Relaxed structures from a DFT study of Ge on In's site in InAl3As4 (P-43m)

They can include metastable forms and reference structures, such as a clean host or a free molecule. Learned potentials proposed many of the starting structures, and made any amorphous part.

A periodic cell (Al18As24GeIn5, charge +1), relaxed in r2SCAN:
48
Lattice="-5.7807 -5.7807 5.7807 -5.7807 5.7807 5.7807 -5.7807 0 -11.5614" pbc="T T T"
As -7.314 1.526 -7.268
Al -8.689 -2.915 -5.828
In -5.807 -0.01 -5.764
Al -8.697 2.911 -5.749
As -10.145 -4.359 -4.368
As -7.324 -1.547 -4.287
As -10.062 1.485 -4.282
Al -11.602 -2.915 -2.911
Al -8.678 -0.023 -2.894
Al -2.891 -0.04 -2.881
Al -11.534 2.913 -2.925
Al -5.789 2.866 -2.887
As -13.056 1.525 -1.552
As -7.312 -4.295 -1.545
As -10.057 -1.556 -1.539
As -4.313 -1.505 -1.508
As -7.3 1.483 -1.503
As -10.072 4.28 -1.501
Al -8.681 -2.929 -0.008
In -11.555 -0.013 -0.046
In -5.806 -0.011 0.033
Ge -0.012 0.001 -0.007
Al -8.681 2.879 -0.008
As -1.439 -1.416 1.416
As -10.052 -4.297 1.525
As -7.304 -1.558 1.523
As -13.051 -1.507 1.493
As -10.064 1.486 1.487
As -4.303 1.527 1.535
As -7.289 4.282 1.482
Al -5.761 -2.918 2.893
Al -14.474 -0.04 2.862
Al -8.685 -0.022 2.875
Al -2.887 0.038 2.88
Al -11.575 2.869 2.871
Al -5.829 2.913 2.906
As -4.268 -1.504 4.245
As -10.039 -1.548 4.266
As -7.303 1.488 4.264
As -7.22 -4.36 4.351
In -11.555 -0.008 5.74
Al -8.666 2.913 5.734
Al -8.674 -2.913 5.81
In -5.791 -0.007 5.768
As -10.047 1.522 7.249
As -7.313 -1.502 7.296
Al -8.694 0.035 8.665
As -10.142 -1.421 10.127

A periodic cell (Al18As24GeIn5, charge -1), relaxed in r2SCAN with forces of up to 0.13 eV/Å left:
48
Lattice="-5.7807 -5.7807 5.7807 -5.7807 5.7807 5.7807 -5.7807 0 -11.5614" pbc="T T T"
As -7.234 -1.448 -10.042
Al -8.64 0.048 -8.655
As -10.008 -1.496 -7.286
As -7.276 1.558 -7.261
In -5.799 -0.004 -5.778
Al -8.732 -2.944 -5.702
Al -8.661 2.924 -5.733
As -10.212 -4.41 -4.422
As -7.295 -1.509 -4.266
As -10.053 1.501 -4.27
As -13.063 -1.489 -4.226
Al -11.485 -2.94 -2.942
Al -5.782 -2.883 -2.887
Al -14.448 0.045 -2.862
Al -8.656 0.008 -2.878
Al -2.863 0.024 -2.865
Al -11.524 2.921 -2.881
As -7.295 -4.262 -1.514
As -10.038 -1.508 -1.51
As -4.278 -1.498 -1.503
As -7.275 1.515 -1.489
As -13.057 1.555 -1.496
As -10.03 4.308 -1.499
As -15.829 -1.447 -1.443
Al -8.669 -2.889 0.008
In -11.562 -0.004 -0.026
In -5.779 -0.012 0.01
Al -8.666 2.909 0.006
As -10.063 -4.275 1.508
As -13.056 -1.467 1.536
As -7.277 -1.519 1.529
As -10.052 1.501 1.502
As -4.281 1.507 1.515
As -7.274 4.29 1.498
Al -14.519 0.093 2.828
Al -11.551 -2.876 2.897
Al -5.735 -2.889 2.913
Al -8.66 -0.001 2.901
Al -5.766 2.921 2.921
As -7.226 -4.268 4.334
As -10.029 -1.517 4.294
As -7.274 1.493 4.287
Ge -6.605 4.953 4.964
Al -8.644 -2.886 5.83
In -11.57 0 5.756
In -5.779 -0.027 5.779
Al -8.642 2.919 5.796
As -10.058 1.502 7.269

A periodic cell (Al18As24GeIn5, atomic moments summing to 0.5 μB), relaxed in r2SCAN with forces of up to 0.15 eV/Å left:
48
Lattice="-5.7807 -5.7807 5.7807 -5.7807 5.7807 5.7807 -5.7807 0 -11.5614" pbc="T T T"
As -7.307 1.507 -7.281
Al -8.695 -2.915 -5.808
In -5.799 -0.011 -5.777
Al -8.693 2.903 -5.775
As -10.117 -4.323 -4.33
As -7.315 -1.533 -4.288
As -10.061 1.495 -4.282
Al -11.59 -2.917 -2.915
Al -8.68 -0.018 -2.896
Al -2.883 -0.018 -2.88
Al -11.554 2.907 -2.918
Al -5.786 2.875 -2.894
As -7.311 -4.288 -1.529
As -10.066 -1.54 -1.535
As -4.297 -1.512 -1.518
As -13.064 1.518 -1.537
As -7.294 1.485 -1.51
As -10.066 4.274 -1.507
Al -8.682 -2.906 -0.007
In -11.565 -0.015 -0.031
In -5.789 -0.013 0.017
Ge -0.014 -0.004 -0.007
Al -8.68 2.878 -0.008
As -10.055 -4.29 1.51
As -13.067 -1.51 1.501
As -7.295 -1.539 1.518
As -10.069 1.49 1.493
As -4.293 1.517 1.523
As -7.292 4.279 1.486
Al -5.775 -2.92 2.898
Al -14.481 -0.016 2.862
Al -8.684 -0.018 2.877
Al -2.882 0.011 2.868
Al -11.58 2.877 2.877
Al -5.809 2.907 2.898
As -7.249 -4.328 4.32
As -10.046 -1.534 4.268
As -4.275 -1.503 4.253
As -7.303 1.495 4.262
As -4.336 4.315 4.315
In -11.56 -0.008 5.749
Al -8.668 -2.914 5.793
In -5.791 0 5.77
Al -8.672 2.9 5.755
As -7.25 4.312 7.226
As -7.306 -1.502 7.289
As -10.056 1.505 7.264
Al -8.698 0.012 8.676

A periodic cell (Al18As24GeIn5, charge -1), relaxed in r2SCAN:
48
Lattice="-5.7807 -5.7807 5.7807 -5.7807 5.7807 5.7807 -5.7807 0 -11.5614" pbc="T T T"
As -7.29 1.49 -7.294
Al -8.696 -2.906 -5.787
In -5.786 -0.016 -5.797
Al -8.685 2.887 -5.801
As -10.073 -4.276 -4.283
As -7.297 -1.512 -4.289
As -10.063 1.501 -4.286
Al -11.569 -2.911 -2.912
Al -5.796 -2.896 -2.898
Al -8.682 -0.012 -2.903
Al -2.886 0.009 -2.885
Al -11.579 2.891 -2.906
Al -5.79 2.883 -2.901
As -7.296 -4.28 -1.509
As -10.068 -1.513 -1.521
As -4.279 -1.517 -1.523
As -13.077 1.504 -1.516
As -7.293 1.487 -1.513
As -10.059 4.265 -1.518
Al -8.682 -2.891 -0.009
In -11.581 -0.017 -0.014
In -5.78 -0.018 -0.005
Al -8.681 2.879 -0.006
As -10.068 -4.283 1.49
As -13.085 -1.513 1.505
As -7.296 -1.512 1.504
As -10.072 1.488 1.498
As -4.285 1.503 1.499
As -7.299 4.271 1.498
Al -5.798 -2.914 2.895
Al -14.478 0.01 2.868
Al -8.681 -0.01 2.886
Al -2.886 -0.011 2.867
Al -5.783 2.894 2.889
As -7.296 -4.279 4.274
As -10.064 -1.516 4.268
As -4.286 -1.507 4.26
As -7.298 1.501 4.269
As -4.284 4.254 4.265
Al -8.669 -2.905 5.772
In -11.573 -0.015 5.77
In -5.788 -0.003 5.769
Al -8.678 2.886 5.783
Ge -5.79 5.765 5.772
As -7.293 -1.503 7.279
As -10.075 1.49 7.275
As -7.295 4.254 7.277
Al -8.695 -0.01 8.675

A periodic cell (Al36As48GeIn11, charge +1), relaxed in r2SCAN:
96
Lattice="5.7807 11.5614 5.7807 5.7807 5.7807 -11.5614 -5.7807 11.5614 -5.7807" pbc="T T T"
Al 0.04 14.466 -14.463
As 1.503 15.842 -13.053
In -0.002 11.582 -11.556
Al 2.894 14.455 -11.553
In -0.001 17.359 -11.553
Al 2.886 20.229 -11.562
Al 2.896 8.67 -11.524
As 4.278 10.075 -10.059
As -1.502 15.844 -10.058
As 4.275 15.849 -10.056
As 4.282 21.613 -10.064
As 1.509 13.079 -10.046
As 1.51 18.855 -10.047
Al 2.897 5.819 -8.681
Al -0.013 8.69 -8.659
Al 5.748 8.665 -8.683
Al -2.901 11.6 -8.664
Al 2.886 11.566 -8.665
Al 0.006 14.47 -8.668
Al 5.775 14.457 -8.675
Al 2.888 17.344 -8.662
Al 5.782 20.233 -8.663
Al 2.901 23.123 -8.682
As 4.267 7.3 -7.283
As 7.279 10.035 -7.305
As 1.504 10.063 -7.283
As -1.503 13.08 -7.294
As 4.266 13.083 -7.293
As 7.272 15.846 -7.284
As 1.5 15.853 -7.269
As 4.259 18.868 -7.283
As 1.508 21.634 -7.289
As 7.295 21.607 -7.271
As 4.28 24.656 -7.319
As 10.125 18.784 -7.215
Al 2.903 2.909 -5.793
In 0.005 5.801 -5.782
Al 2.893 8.689 -5.773
In 0.01 11.579 -5.781
In 5.793 11.579 -5.8
Al -2.902 14.447 -5.814
Al 2.891 14.462 -5.775
Al 8.684 14.468 -5.817
In -0.019 17.36 -5.769
In 5.767 17.361 -5.782
Al 2.875 20.244 -5.772
Al -2.901 8.684 -5.739
As -4.35 12.993 -4.351
As 10.136 15.923 -4.355
As 1.515 7.298 -4.271
As -1.491 10.063 -4.278
As 4.293 10.073 -4.282
As 1.515 13.075 -4.27
As 7.318 13.092 -4.285
As -1.524 15.817 -4.283
As 4.273 15.854 -4.274
As 7.271 18.864 -4.266
As 4.252 21.635 -4.263
As 1.495 18.873 -4.243
Al 0.035 2.887 -2.883
Al -2.878 5.767 -2.878
Al 2.897 5.785 -2.894
Al 0.008 8.675 -2.886
Al 5.786 8.682 -2.89
Al -2.897 11.526 -2.897
Al 2.9 11.563 -2.892
Al -0.001 14.449 -2.894
Al 5.788 14.464 -2.905
Al 2.879 17.342 -2.879
Al -0.036 20.25 -2.877
As 1.502 4.294 -1.504
As -1.514 7.302 -1.514
As 4.269 7.303 -1.514
As 1.507 10.067 -1.506
As -1.528 13.071 -1.528
As 4.278 13.087 -1.521
As 1.498 15.832 -1.499
As 7.299 15.855 -1.528
As -1.52 18.84 -1.52
As 4.242 18.876 -1.501
As 1.428 21.703 -1.424
Ge -0.002 0.008 -0.002
In -0.001 5.808 -0.002
Al 2.886 8.675 -0.004
In 0 11.57 -0.001
In 5.78 11.581 -0.013
Al 2.898 14.452 0.002
In -0.002 17.346 -0.002
As 1.511 7.298 1.512
As 4.278 10.065 1.491
As 1.525 13.074 1.525
As 7.295 13.085 1.491
As 4.291 15.825 1.514
As 1.515 18.835 1.517
Al 2.878 5.765 2.878
Al 2.897 11.529 2.897

A periodic cell (Al36As48GeIn11, charge -1), relaxed in r2SCAN:
96
Lattice="5.7807 11.5614 5.7807 5.7807 5.7807 -11.5614 -5.7807 11.5614 -5.7807" pbc="T T T"
As 1.305 18.676 -16.035
Al 2.789 17.439 -14.551
Al 0.027 14.482 -14.46
Al 2.89 23.098 -14.45
As 4.263 13.078 -13.075
As 1.523 15.867 -13.081
As 4.233 18.864 -13.107
In 5.773 11.562 -11.567
Al 2.881 14.469 -11.571
In -0.012 17.357 -11.593
Al 2.888 20.244 -11.574
Al 2.917 8.669 -11.527
As 1.502 13.075 -10.058
As 7.288 13.067 -10.052
As -1.504 15.85 -10.072
As 4.275 15.848 -10.069
As 1.502 18.854 -10.065
As 4.278 21.622 -10.058
As 4.293 10.06 -10.035
Al 5.861 8.59 -8.764
Al 2.908 5.817 -8.675
Al -0.016 8.684 -8.668
Al -2.897 11.597 -8.651
Al 2.889 11.557 -8.674
Al -0.009 14.461 -8.671
Al 5.77 14.455 -8.676
Al 2.886 17.345 -8.679
Al 8.685 17.345 -8.655
Al 5.787 20.232 -8.677
Al 2.886 23.126 -8.682
Al 8.672 23.112 -8.668
As 4.277 7.332 -7.305
As 7.272 10.034 -7.311
As 1.489 10.068 -7.283
As -1.527 13.112 -7.281
As 4.258 13.077 -7.292
As 1.5 15.848 -7.29
As 7.262 15.84 -7.288
As 4.262 18.865 -7.295
As 1.504 21.625 -7.289
As 7.298 21.601 -7.273
As 4.273 24.65 -7.315
As 10.096 18.85 -7.245
Ge 10.737 16.516 -6.601
Al 2.891 2.903 -5.794
Al -2.901 8.701 -5.752
Al 2.887 8.679 -5.786
In -0.033 11.576 -5.791
In 5.781 11.553 -5.806
Al 2.88 14.458 -5.78
Al 8.684 14.473 -5.777
In -0.027 17.334 -5.779
In 5.768 17.349 -5.792
Al 2.878 20.234 -5.774
In 5.771 23.131 -5.791
Al -2.985 14.37 -5.697
As 1.5 7.295 -4.275
As -1.522 10.087 -4.257
As 4.27 10.068 -4.28
As 1.494 13.073 -4.276
As 7.276 13.061 -4.289
As -1.532 15.816 -4.288
As 4.272 15.845 -4.276
As 10.09 15.887 -4.278
As 1.491 18.841 -4.284
As 7.269 18.858 -4.272
As 4.252 21.639 -4.269
Al 0.033 2.888 -2.861
Al 2.885 5.776 -2.889
Al -0.014 8.689 -2.896
Al 5.779 8.678 -2.899
Al 2.881 11.563 -2.893
Al -0.015 14.463 -2.891
Al 5.785 14.453 -2.901
Al 2.878 17.345 -2.894
Al 0.003 20.253 -2.877
As 1.526 4.279 -1.485
As 4.268 7.297 -1.52
As 1.491 10.066 -1.503
As 4.264 13.084 -1.517
As 1.504 15.84 -1.502
As 7.29 15.858 -1.527
As -1.524 18.846 -1.523
As 4.245 18.868 -1.506
As 1.501 21.667 -1.471
Al 2.884 8.674 -0.007
In -0.032 11.593 -0.03
In 5.768 11.567 -0.011
Al 2.884 14.451 0.009
In -0.016 17.352 -0.015
In 5.769 17.351 -0.007
As 4.273 10.059 1.484
As 1.497 13.058 1.498
As 7.287 13.076 1.491
As 4.288 15.82 1.52
As 1.504 18.84 1.506

A periodic cell (Al36As48GeIn11, atomic moments summing to 0.5 μB), relaxed in r2SCAN:
96
Lattice="5.7807 11.5614 5.7807 5.7807 5.7807 -11.5614 -5.7807 11.5614 -5.7807" pbc="T T T"
As 1.462 18.825 -15.878
Al 0.008 14.464 -14.46
As 4.265 13.077 -13.075
As 1.501 15.84 -13.058
As 4.253 18.852 -13.087
As 4.262 24.632 -13.078
In 5.777 11.58 -11.563
Al 2.888 14.452 -11.558
In -0.005 17.352 -11.56
Al 2.885 20.231 -11.561
Ge 5.78 28.888 -11.558
Al 2.903 8.664 -11.543
As 4.277 10.074 -10.058
As 1.505 13.07 -10.053
As 7.29 13.071 -10.05
As -1.503 15.841 -10.059
As 4.276 15.843 -10.059
As 1.507 18.849 -10.05
As 4.28 21.617 -10.062
As 7.3 18.846 -10.04
Al 2.89 5.793 -8.673
Al -0.009 8.679 -8.665
Al 5.765 8.666 -8.685
Al -2.895 11.573 -8.668
Al 2.886 11.563 -8.668
Al 0.002 14.457 -8.672
Al 5.778 14.453 -8.674
Al 2.887 17.337 -8.668
Al 8.687 17.329 -8.653
Al 5.783 20.234 -8.667
Al 2.892 23.118 -8.674
As 4.266 7.298 -7.287
As 7.28 10.042 -7.298
As 1.501 10.06 -7.283
As -1.508 13.078 -7.293
As 4.268 13.076 -7.29
As 1.499 15.842 -7.277
As 7.276 15.839 -7.283
As 4.264 18.856 -7.291
As 1.502 21.622 -7.284
As 7.298 21.604 -7.278
As 4.272 24.642 -7.305
Al 2.894 2.899 -5.788
Al -2.901 8.685 -5.771
Al 2.886 8.675 -5.777
In 0 11.571 -5.784
In 5.787 11.569 -5.787
Al -2.907 14.446 -5.794
Al 2.888 14.454 -5.777
Al 8.68 14.467 -5.785
In -0.008 17.35 -5.773
In 5.776 17.353 -5.782
Al 2.884 20.235 -5.776
In 5.776 23.127 -5.784
As 1.506 7.289 -4.273
As -1.498 10.06 -4.279
As 4.282 10.061 -4.282
As 1.509 13.068 -4.271
As 7.302 13.078 -4.275
As -1.518 15.823 -4.281
As 4.277 15.842 -4.279
As 10.074 15.878 -4.293
As 1.504 18.859 -4.258
As 7.277 18.857 -4.267
As 4.261 21.625 -4.271
Al 0.017 2.883 -2.876
Al -2.887 5.771 -2.886
Al 2.892 5.781 -2.893
Al 0.001 8.672 -2.889
Al 5.781 8.674 -2.891
Al -2.91 11.549 -2.908
Al 2.892 11.556 -2.892
Al -0.002 14.451 -2.893
Al 5.782 14.454 -2.895
Al 2.887 17.337 -2.886
Al -0.007 20.247 -2.88
As 1.502 4.292 -1.501
As 4.269 7.295 -1.511
As 1.502 10.061 -1.502
As 4.268 13.075 -1.515
As 1.499 15.835 -1.5
As 7.288 15.843 -1.518
As 4.255 18.862 -1.506
As 1.484 21.658 -1.486
Al 2.886 8.672 0
In -0.004 11.569 -0.002
In 5.779 11.572 -0.004
Al 2.892 14.452 0.004
In 5.776 17.345 -0.002
In -0.004 17.352 -0.002
As 4.277 10.059 1.496
As 7.293 13.075 1.498
As 4.282 15.822 1.519
As 1.511 18.846 1.512
Al 2.885 5.77 2.887
As 4.315 13.043 4.316

A periodic cell (Al18As24GeIn5, charge +1), relaxed in HSE06:
48
Lattice="-5.7807 -5.7807 5.7807 -5.7807 5.7807 5.7807 -5.7807 0 -11.5614" pbc="T T T"
As -7.311 1.522 -7.261
Al -8.689 -2.914 -5.826
In -5.805 -0.013 -5.766
Al -8.697 2.911 -5.747
As -10.151 -4.363 -4.373
As -7.32 -1.541 -4.29
As -10.068 1.481 -4.287
Al -11.603 -2.915 -2.911
Al -8.678 -0.02 -2.894
Al -2.892 -0.038 -2.881
Al -11.535 2.913 -2.925
Al -5.79 2.866 -2.887
As -7.308 -4.299 -1.538
As -10.059 -1.554 -1.537
As -4.315 -1.503 -1.506
As -13.052 1.521 -1.545
As -7.296 1.479 -1.497
As -10.074 4.283 -1.499
Al -8.681 -2.928 -0.007
In -11.554 -0.016 -0.048
In -5.804 -0.014 0.031
Ge -0.01 -0.002 -0.009
Al -8.681 2.88 -0.007
As -1.435 -1.41 1.413
As -10.057 -4.301 1.52
As -7.3 -1.552 1.519
As -13.047 -1.501 1.49
As -10.069 1.482 1.482
As -4.309 1.523 1.53
As -7.285 4.288 1.479
Al -5.762 -2.919 2.893
Al -14.474 -0.037 2.862
Al -8.685 -0.02 2.876
Al -2.887 0.041 2.881
Al -11.576 2.868 2.871
Al -5.831 2.913 2.906
As -4.27 -1.501 4.248
As -10.041 -1.545 4.268
As -7.299 1.484 4.27
As -7.216 -4.364 4.358
In -11.553 -0.011 5.738
Al -8.667 2.913 5.735
Al -8.674 -2.913 5.811
In -5.79 -0.01 5.766
As -10.053 1.518 7.244
As -7.31 -1.496 7.293
Al -8.695 0.038 8.665
As -10.144 -1.419 10.129

A periodic cell (Al18As24GeIn5, charge -1), relaxed in HSE06:
48
Lattice="-5.7807 -5.7807 5.7807 -5.7807 5.7807 5.7807 -5.7807 0 -11.5614" pbc="T T T"
As -7.225 -1.442 -10.043
Al -8.639 0.048 -8.655
As -9.998 -1.501 -7.276
As -7.27 1.567 -7.273
In -5.797 0.004 -5.788
Al -8.748 -2.958 -5.68
Al -8.66 2.922 -5.733
As -10.254 -4.448 -4.464
As -7.294 -1.508 -4.273
As -10.058 1.499 -4.275
As -13.054 -1.497 -4.219
Al -11.463 -2.955 -2.958
Al -5.785 -2.879 -2.883
Al -14.443 0.042 -2.858
Al -8.658 0.006 -2.88
Al -2.859 0.031 -2.863
Al -11.524 2.92 -2.88
As -7.296 -4.27 -1.515
As -10.046 -1.505 -1.509
As -4.268 -1.497 -1.504
As -7.276 1.516 -1.492
As -13.065 1.564 -1.487
As -10.025 4.316 -1.509
As -15.83 -1.441 -1.434
Al -8.666 -2.885 0.006
In -11.567 0.004 -0.02
In -5.778 -0.013 0.006
Al -8.671 2.909 0.003
As -10.062 -4.275 1.501
As -13.066 -1.457 1.541
As -7.271 -1.52 1.532
As -10.056 1.504 1.506
As -4.283 1.502 1.513
As -7.278 4.285 1.506
Al -14.537 0.115 2.81
Al -11.553 -2.875 2.89
Al -5.728 -2.89 2.919
Al -8.659 -0.001 2.902
Al -5.761 2.923 2.925
As -7.215 -4.27 4.344
As -10.03 -1.519 4.295
As -7.273 1.498 4.289
Ge -6.596 4.961 4.973
Al -8.641 -2.888 5.834
In -11.567 -0.004 5.766
In -5.779 -0.032 5.778
Al -8.639 2.922 5.803
As -10.055 1.496 7.275

A periodic cell (Al18As24GeIn5, net moment 1 μB), relaxed in HSE06:
48
Lattice="-5.7807 -5.7807 5.7807 -5.7807 5.7807 5.7807 -5.7807 0 -11.5614" pbc="T T T"
As -7.307 1.506 -7.28
Al -8.695 -2.914 -5.807
In -5.796 -0.011 -5.783
Al -8.694 2.902 -5.777
As -10.112 -4.315 -4.324
As -7.315 -1.526 -4.292
As -10.062 1.494 -4.285
Al -11.592 -2.914 -2.914
Al -8.681 -0.013 -2.898
Al -2.888 -0.011 -2.881
Al -11.554 2.903 -2.915
Al -5.782 2.878 -2.897
As -7.31 -4.287 -1.523
As -10.07 -1.532 -1.534
As -4.296 -1.514 -1.52
As -13.063 1.514 -1.534
As -7.294 1.493 -1.514
As -10.062 4.275 -1.509
Al -8.683 -2.899 -0.008
In -11.569 -0.013 -0.026
In -5.792 -0.013 0.004
Al -8.681 2.878 -0.008
As -10.056 -4.289 1.503
As -13.069 -1.512 1.5
As -7.292 -1.533 1.515
As -10.071 1.494 1.496
As -4.299 1.512 1.514
As -7.299 4.278 1.489
Al -5.774 -2.917 2.895
Al -14.477 -0.01 2.862
Al -8.683 -0.013 2.877
Al -2.883 0.012 2.865
Al -11.584 2.879 2.877
Al -5.809 2.903 2.894
As -7.257 -4.316 4.31
As -10.048 -1.527 4.27
As -4.272 -1.501 4.252
As -7.302 1.494 4.264
As -4.327 4.303 4.303
Al -8.671 -2.912 5.79
In -11.565 -0.01 5.757
In -5.79 -0.006 5.768
Al -8.669 2.902 5.758
Ge -5.791 5.775 5.77
As -7.253 4.307 7.235
As -7.309 -1.499 7.287
As -10.057 1.505 7.259
Al -8.699 0.012 8.676

A periodic cell (Al18As24GeIn5, charge +1), relaxed in DD-RSH-CAM:
48
Lattice="-5.7807 -5.7807 5.7807 -5.7807 5.7807 5.7807 -5.7807 0 -11.5614" pbc="T T T"
As -7.314 1.526 -7.268
Al -8.689 -2.915 -5.828
In -5.807 -0.01 -5.764
Al -8.697 2.911 -5.749
As -10.145 -4.359 -4.368
As -7.324 -1.547 -4.287
As -10.062 1.485 -4.282
Al -11.602 -2.915 -2.911
Al -8.678 -0.023 -2.894
Al -2.891 -0.04 -2.881
Al -11.534 2.913 -2.925
Al -5.789 2.866 -2.887
As -13.056 1.525 -1.552
As -7.312 -4.295 -1.545
As -10.057 -1.556 -1.539
As -4.313 -1.505 -1.508
As -7.3 1.483 -1.503
As -10.072 4.28 -1.501
Al -8.681 -2.929 -0.008
In -11.555 -0.013 -0.046
In -5.806 -0.011 0.033
Ge -0.012 0.001 -0.007
Al -8.681 2.879 -0.008
As -1.439 -1.416 1.416
As -10.052 -4.297 1.525
As -7.304 -1.558 1.523
As -13.051 -1.507 1.493
As -10.064 1.486 1.487
As -4.303 1.527 1.535
As -7.289 4.282 1.482
Al -5.761 -2.918 2.893
Al -14.474 -0.04 2.862
Al -8.685 -0.022 2.875
Al -2.887 0.038 2.88
Al -11.575 2.869 2.871
Al -5.829 2.913 2.906
As -4.268 -1.504 4.245
As -10.039 -1.548 4.266
As -7.303 1.488 4.264
As -7.22 -4.36 4.351
In -11.555 -0.008 5.74
Al -8.666 2.913 5.734
Al -8.674 -2.913 5.81
In -5.791 -0.007 5.768
As -10.047 1.522 7.249
As -7.313 -1.502 7.296
Al -8.694 0.035 8.665
As -10.142 -1.421 10.127

A periodic cell (Al18As24GeIn5, charge -1), relaxed in DD-RSH-CAM:
48
Lattice="-5.7807 -5.7807 5.7807 -5.7807 5.7807 5.7807 -5.7807 0 -11.5614" pbc="T T T"
As -7.223 -1.438 -10.042
Al -8.638 0.05 -8.654
As -9.994 -1.503 -7.279
As -7.272 1.572 -7.274
In -5.799 0.003 -5.787
Al -8.751 -2.962 -5.68
Al -8.66 2.924 -5.731
As -10.264 -4.457 -4.474
As -7.298 -1.512 -4.272
As -10.057 1.499 -4.274
As -13.056 -1.498 -4.215
Al -11.463 -2.958 -2.962
Al -5.785 -2.879 -2.883
Al -14.444 0.044 -2.857
Al -8.658 0.006 -2.88
Al -2.856 0.032 -2.859
Al -11.522 2.921 -2.88
As -7.3 -4.269 -1.519
As -10.045 -1.51 -1.513
As -4.265 -1.499 -1.506
As -7.277 1.517 -1.493
As -13.066 1.568 -1.49
As -10.022 4.316 -1.511
As -15.829 -1.438 -1.431
Al -8.667 -2.886 0.006
In -11.568 0.003 -0.023
In -5.778 -0.015 0.007
Al -8.671 2.91 0.004
As -10.061 -4.275 1.503
As -13.067 -1.457 1.543
As -7.274 -1.524 1.535
As -10.056 1.504 1.507
As -4.283 1.504 1.515
As -7.279 4.284 1.509
Al -14.54 0.116 2.806
Al -11.552 -2.875 2.89
Al -5.726 -2.89 2.919
Al -8.659 -0.001 2.903
Al -5.76 2.925 2.927
As -7.212 -4.268 4.347
As -10.027 -1.522 4.294
As -7.274 1.501 4.288
Ge -6.592 4.966 4.978
Al -8.641 -2.888 5.836
In -11.568 -0.005 5.764
In -5.78 -0.034 5.776
Al -8.636 2.925 5.803
As -10.053 1.498 7.274

A periodic cell (Al18As24GeIn5, net moment 1 μB), relaxed in DD-RSH-CAM:
48
Lattice="-5.7807 -5.7807 5.7807 -5.7807 5.7807 5.7807 -5.7807 0 -11.5614" pbc="T T T"
As -7.309 1.508 -7.278
Al -8.696 -2.915 -5.809
In -5.797 -0.011 -5.781
Al -8.695 2.903 -5.776
As -10.116 -4.318 -4.329
As -7.318 -1.528 -4.292
As -10.061 1.494 -4.284
Al -11.594 -2.916 -2.915
Al -5.804 -2.902 -2.904
Al -8.681 -0.014 -2.898
Al -2.885 -0.013 -2.879
Al -11.552 2.905 -2.917
Al -5.782 2.879 -2.897
As -7.313 -4.287 -1.525
As -10.07 -1.535 -1.538
As -4.296 -1.514 -1.521
As -13.062 1.517 -1.536
As -7.294 1.493 -1.514
As -10.061 4.275 -1.509
Al -8.683 -2.899 -0.008
In -11.568 -0.013 -0.028
In -5.793 -0.014 0.006
Al -8.681 2.878 -0.008
As -10.053 -4.289 1.506
As -13.068 -1.511 1.501
As -7.293 -1.535 1.518
As -10.071 1.494 1.496
As -4.3 1.515 1.517
As -7.299 4.279 1.488
Al -5.772 -2.919 2.896
Al -14.479 -0.011 2.86
Al -8.684 -0.013 2.877
Al -2.881 0.015 2.863
Al -5.811 2.905 2.896
As -4.269 -1.501 4.249
As -7.253 -4.32 4.314
As -10.044 -1.53 4.27
As -7.303 1.494 4.263
As -4.33 4.306 4.306
Al -8.669 -2.914 5.792
In -11.564 -0.01 5.755
In -5.79 -0.006 5.768
Al -8.668 2.903 5.756
Ge -5.79 5.774 5.769
As -7.249 4.31 7.231
As -7.312 -1.498 7.29
As -10.055 1.507 7.257
Al -8.701 0.015 8.678
